According to DFT-r2SCAN, monoclinic AgTiTeO<sub>6</sub> (C2/c) (at 300 K) has a frequency below which heat is carried (50%) of 60 cm-1 and a frequency below which heat is carried (90%) of 155 cm-1. At the DFT-r2SCAN level, C15 TaCo2 (Fd-3m) (at 600 K) shows a frequency below which heat is carried (50%) of 151 cm-1 and a frequency below which heat is carried (90%) of 228 cm-1.